- gas-phase DEA channel Mo(CO)(PH3) + e⁻ → Mo(PH3)⁻ + CO: B2GP-PLYP-D3(BJ)//ωB97X-D3(BJ) (remark: not checked against measurements; a ground state's spin is unsure; the neutral has a lower form) thermochemical threshold energy at 0 K 1.43 eV
- β-silicon nitride, C_Si–O_i pair, charge -2, atom: C with 1 O at 1.23 Å and 2 N at 1.43 to 1.44 Å, part of the defect: r²SCAN Bader charge of C (ground state) 1.78 e
- monoclinic hafnium oxide (space group No. 14), Al_Hf–H_i pair, charge -2, atom: O with 1 Al at 1.94 Å and 2 Hf at 2.01 to 2.06 Å, 1.9 Å from the defect: r²SCAN Bader charge of O (ground state) -1.38 e, change in the Bader charge of O (from the perfect crystal) -0.09 e
- amorphous InGaZnO_x (In/Ga/Zn molar ratio 2/2/1), 28 In atoms, defect-free, melt-quenched sample 4: r²SCAN (remark: not checked against measurements; a learned potential made the glass) standard deviation over atoms of the initial-state In 1s shift 0.25 eV, lowest initial-state In 1s binding-energy shift (relative to their mean) -0.66 eV, highest initial-state In 1s binding-energy shift (relative to their mean) 0.49 eV
- α-gallium nitride, Li_i, direction-averaged, q = +1, n_def = 1e20 cm⁻³, carrier-phonon scattering not included: r2SCAN + T-matrix and Boltzmann transport (remark: this method missed its lab check on dopants that give free carriers; the defect's scattering is probably a little low) lattice thermal conductivity at 200 K 263 W/(m K), lattice thermal conductivity at 400 K 119 W/(m K), lattice thermal conductivity at 600 K 79.5 W/(m K)
- α-cristobalite SiO2(101) surface with a single-silanol density of 4.9 nm⁻², reaction O-Hf(C5H5)(NMe2)2* + H2O → O-Hf(NMe2)2(OH)* + CpH (co-reactant's ligand exchange; following O-H* + HfCp(NMe2)3 → O-Hf(C5H5)(NMe2)2* + HNMe2; the grafted Hf is bonded to one O of the surface), 1.63 nm² surface cell: rev-vdW-DF2//r2SCAN+rVV10 (remark: r2SCAN+rVV10 missed its lab check on barriers; a higher saddle may lie on the way) activation barrier (from the adsorbed state) 1.03 eV, transition-state energy (relative to the separated reactants) 0.30 eV, reverse barrier (from the adsorbed products) 0.64 eV
- copper (Cu) (space group No. 225), substitutional Mo-S pair (both on Cu sites), cell with 108 lattice sites, actual separation 2.38 Å, nominal site separation 2.53 Å, 4 mutual host neighbours: RPBE on rescaled r2SCAN geometries (remark: the same calculation in r2SCAN missed its lab check on indium's pairs in Cu and Ag; the interaction reaches far, so further shells and periodic images may matter) binding energy (positive if they attract) 0.338 eV
- gas-phase reaction SbH2(OSiMe3) → SbH + SiMe3(OH): PBE0-D3(BJ) (remark: not checked against measurements) reaction enthalpy at 298 K 100.9 kJ/mol, reaction entropy at 298 K and 1 bar 142 J/(mol K)
- amorphous In-Ga-Zn oxide (In:Ga:Zn = 2:1:1), O atom (bonded to 3 In at 2.04 to 2.10 Å), defect-free, quenched sample 4: LAK on r2SCAN geometries (remark: such values missed their lab check; a learned potential made the glass) quadrupole coupling C_Q of ¹⁷O 3.95 MHz
- gas-phase reaction AsH2(NiPr2) → AsH3 + iPrN=CMe2: transition-state theory on CCSD(T)//PBE0-D3(BJ) (remark: not checked against measurements) log10 of the high-pressure rate constant in s⁻¹ (200 °C) -13.1, log10 of the high-pressure rate constant in s⁻¹ (300 °C) -8.4, log10 of the high-pressure rate constant in s⁻¹ (400 °C) -5.2
- ZB gallium arsenide, Ru_Ga: r²SCAN distance from the Ru atom to its nearest neighbour, As (charge +1) 2.39 Å, displacement of the Ru atom from the lattice site (charge +1) 0.07 Å, distance from the Ru atom to its nearest neighbour, As (charge 0) 2.39 Å, displacement of the Ru atom from the lattice site (charge 0) 0.05 Å
- gaseous AsCl2Br, name: bromodichloroarsine: ωB97X-D3(BJ) zero-point energy 0.100 eV
- gas-phase reaction In(Me-amd) → In + Me-amd, Me-amd: N,N'-dimethylacetamidinato: PBE0-D3(BJ) (remark: not checked against measurements; spin-orbit coupling is treated only roughly) bond dissociation enthalpy at 298 K 302.4 kJ/mol, reaction entropy at 298 K and 1 bar 122 J/(mol K)
- Rh(C2H5)F(ads) on RhAl(110) with Al/Rh termination: rev-vdW-DF2 (remark: this method missed its lab check) formation energy (against Rh(s), CH4(g), HF(g) and H2(g)) 1.34 eV
- fluorinated α-Al2O3(0001) with 15.3 F/nm², ligand transfer F* + TiCl4 → Cl* + TiFCl3, which hands Cl to a top Al atom (originally bonded to 3 O and 3 F), 1.37 nm² surface cell: HSE06-D3(BJ)//r2SCAN+rVV10 (remark: r2SCAN+rVV10 missed its lab check on barriers; a surface atom is also pulled from its site) activation barrier (from the adsorbed state) 2.55 eV, transition-state energy (relative to the separated reactants) 2.06 eV, reverse barrier (from the adsorbed products) 0.70 eV
- ZrO2:(Ga,Ta) in the polar Pca2₁ phase, on 6.25% and 6.25% of cation sites respectively, mechanically free, single SQS configuration Zr28Ga2Ta2O64, uniform polarization flip, spacer layers turn polar and polar layers turn into spacers: GGA-PBEsol (remark: the same calculation in r2SCAN+rVV10 missed its lab check; another path to the same state is lower; real films switch at far lower fields) intrinsic coercive field from the path's steepest slope (forward) 12.3 MV/cm, intrinsic coercive field from the path's steepest slope (backward) 10.3 MV/cm
- aqueous deprotonation step [Ge(C2O4)(OH)3(H2O)]⁻ → [Ge(C2O4)(OH)4]²⁻ + H⁺, ligand, in any protonation state: oxalate: r2SCAN-D4/SMD//B3LYP-D4 with 12 explicit outer waters (remark: the same calculation in ωB97M-V/SMD missed its lab check; the method's mean absolute error on like measurements is 2.6 log units) pKa at 25 °C 5.4
- TaB2 (space group P6/mmm), interstitial Co: r²SCAN (remark: not checked against measurements; the ideal crystal is unstable in this method; it pushes an atom of B off its site) solution energy (against bulk Co) 4.09 eV
- polar orthorhombic (Pca21) Hf0.5Zr0.5O2, clamped to the polar phase's (001) plane at -3% biaxial strain, in its own lowest orientation, one quasi-random Hf16Zr16O64 cell: GGA-PBEsol (remark: not checked against measurements) shortest edge of the pseudocubic cell 4.883 Å, middle edge of the pseudocubic cell 5.085 Å, longest edge of the pseudocubic cell 5.297 Å
- H2 adsorbed on Co/Si-terminated CoSi2(110): optB88-vdW//rev-vdW-DF2 (remark: the same calculation in rev-vdW-DF2 missed its lab check) adsorption energy (negative if bound) -0.36 eV
- a-InGaZnO4 obtained at a quenching rate of 270 K ps⁻¹, Zn atom (bonded to 5 O; 3.71 Å from the defect) at an O vacancy (charge +2; the missing O was bonded to 1 In, 1 Ga and 1 Zn; nearest metals Ga at 1.7 Å, Zn at 2.4 Å, In at 2.9 Å, Zn at 3.1 Å and In at 3.6 Å): HSE06 on r2SCAN geometries (remark: such values missed their lab check; a learned potential made the glass; the structure isn't a minimum in HSE06) quadrupole coupling C_Q of ⁶⁷Zn 7.7 MHz
- elementary step SiF2I* + * → SiF2* + I* on tetragonal WSi2(112) with Si termination: optB88-vdW//rev-vdW-DF2 (remark: not checked against measurements) reaction energy (each species adsorbed separately) -0.32 eV
- otherwise hydrogen-covered silicon (111) surface, reaction GeCl4(g) → GeCl3* + Cl* (dissociative adsorption) at two neighbouring top atoms (bare Si and bare Si), 1.15 nm² surface cell: r2SCAN+rVV10 (remark: this method missed its lab check on barriers) activation barrier (from the adsorbed state) 0.09 eV, transition-state energy (relative to the separated reactants) -0.30 eV, reverse barrier 2.95 eV, overall barrier (largest rise from any state to a later one) 0.09 eV
- NH3 on substrate-free monolayer h-BN, non-dissociative adsorption, θ = 0.74 nm⁻²: rev-vdW-DF2//r2SCAN+rVV10 (remark: not checked against measurements) adsorption energy (negative if bound) -0.13 eV